(0001) surface of hexagonal (P-3m1) La2O3, with water at a chemical potential of -1.5 eV from a free molecule's energy at 0 K, lowest termination found by r2SCAN+rVV10 (remark: not checked against measurements) => surface energy 0.97 J/m², water coverage 0 H2O per nm²